compound; case; theory; shortest bond from adsorbate C to surface Ru [Å]; shortest bond from adsorbate O to surface Ru [Å]; longest C-H bond length within the adsorbate [Å]; C-O bond length within the adsorbate [Å]; O-H bond length within the adsorbate [Å]
CH2OH adsorbate on Ru(0001) precovered with acetylacetonate (acac) at an areal density of 2.5 nm⁻²; 1.59 nm² cell, acac: acetylacetonate; rev-vdW-DF2; 2.15; 2.22; 1.14; 1.45; 1.04